Simulation summary

hybrid DFT (HSE06) predicts that the point defect Ga_Cu in Cu2Al3 [P-3m1] (1/12 substitution) has a substitution energy of 1.6 eV.

hybrid DFT (HSE06) gives the point defect Bi_Fe in FeB [Cmcm] (1/12 substitution) (remark: doubtful) a substitution energy of 6.7 eV.

SevenNet-0 (machine-learned potential) predicts that Ge substituting for In (site 2 of 3) in ZnIn3AsSe4 [P1] (1 in 12) has a substitution energy of 0.8 eV.

DFT (r2SCAN) gives the point defect Zn_Ga in Pt4GaSn [P4/mmm] (1/4 substitution) a substitution energy of 0.9 eV.

DFT (r2SCAN) predicts that the point defect Fe_Mn in SrCaMnSe3 [Cmcm] (1/6 substitution) (remark: not the ground state) has a substitution energy of 1.3 eV.

DFT (PBEsol) gives the point defect Ce_Nb in rock-salt NbC (1/16 substitution) a substitution energy of 2.0 eV.

DFT (r2SCAN) predicts that the point defect Re_Ti in Ti4Co7Ge6 [Im-3m] (1/8 substitution) has a substitution energy of 3.0 eV.

r2SCAN-L gives the point defect Pt_Al in CsCl-type NiAl (1/16 substitution) a substitution energy of 0.7 eV.